- Zr4Bi3 (space group I-43d): HSE06 DOS within ~0.4 eV of EF 0.613 states/eV per atom
- RbNaTlBi (space group R3m): rev-vdW-DF2 reciprocal of the direction-averaged inverse hole effective mass 0.390 m_e
- Sc5Ga2N7 (space group C2/m), neutral Va_N defect (site 4 of 4), 42-atom cell, chemical potentials of the pure elements: HSE06 (remark: doubtful: it includes the strain energy of another functional's geometry) E_f 3.2 eV
- K2NiF6 (potassium hexafluoronickelate) (space group Fm-3m): HSE06 theoretical minimum direct band gap 4.761 eV
- HfCoNiSi3 (space group R3m): MS0 DOS within ~0.4 eV of EF 0.369 states/eV per atom
- WRh (space group Pmma): r2SCAN mean atomic volume 15 Å³ per atom
- Ge2AlTaO6 (space group R3): rev-vdW-DF2 mean atomic volume 14 Å³ per atom
- HfGe3O8 (space group C2/m): HSE06 theoretical largest gap near EF 3.934 eV, theoretical electronic gap between occupied and empty levels 3.934 eV
- SrCu3O4 (space group Cmmm): PBEsol+DMFT max. long-lived d moment (PM state) 0.453 μB, maximum short-time (τ = 0) d-shell moment 0.906 μB
- CaY2As2 (space group P4/mbm): r2SCAN cell length a 7.847 Å, lattice constant c 3.980 Å, calculated density 4.984 g/cm^3, mean nearest-neighbor separation 2.942 Å, smallest interatomic separation 2.932 Å
- Mg4Rh5Zn (space group P4/mmm): r2SCAN cell length a 3.071 Å, lattice constant c 15.34 Å, calculated density 7.776 g/cm^3, mean nearest-neighbor separation 2.650 Å, smallest interatomic separation 2.597 Å
- HfZr3S7Se (space group P3m1), La substituting for Zr (site 1 of 3), 1 in 9: HSE06+D3(BJ) (remark: doubtful) theoretical largest gap near EF 0.812 eV, cell spin magnetic moment 1 μB
- VRu3 (space group P63/mmc), (10-10) surface, 4.7 Å film: r2SCAN mean nearest-neighbor separation 2.501 Å, distance between the top and bottom atomic planes of the slab 2.895 Å, smallest interatomic separation 2.488 Å
- famatinite-type InGa3N4, (100) facet, slab thickness = 6.9 Å: HISS VBM depth below vacuum 5.8 eV
- CaYCuTe3 (space group P21/m), (010) facet, slab thickness = 6.3 Å: r2SCAN E_surf 0.7 J/m^2
- MgCdSeTe (space group Cc), (010) surface, 17.6 Å film: HSE06 E_surf 0.3 J/m^2
- Nb14WZn (space group P4/mmm), neutral W_Nb defect (site 1 of 5), 32-atom cell, chemical potentials of the pure elements: MACE-MPA-0 (machine-learned potential) E_f -0.1 eV
- CaGa4 (space group I4/mmm), (100) surface, 13.0 Å film: BEEF-vdW DOS within ~0.2 eV of EF 0.331 states/eV per atom
- MnCo3Al4 (space group P4/mmm), (110) facet, slab thickness = 4.0 Å: PBEsol net magnetic moment μ 0.5 μB per atom
- Ca2GaGeAs (space group P21/m), P_Ge defect, site fraction 1/6: PBEsol (remark: doubtful: it relaxed to a cell whose proportions differ from the given one's by over 8%) DOS within ~0.4 eV of EF 0.223 states/eV per atom
- spinel GeCu2O4, Al_Cu defect, site fraction 1/8: revPBE0 (remark: doubtful: the cell isn't fully relaxed) theoretical largest gap near EF 2.499 eV, theoretical electronic gap between occupied and empty levels 0.000 eV, cell spin magnetic moment 0.250 μB, largest on-site spin moment 0.773 μB
- Fr3FeF6 (space group Fm-3m): HSE06 mean atomic volume 23 Å³ per atom
- CdHg6SeS6 (space group Imm2): CAM-B3LYP theoretical energy band gap 2.8 eV
- ZrCr2Al4 (space group I4/mmm), (101) facet, slab thickness = 7.9 Å: LDA electron work function 4.7 eV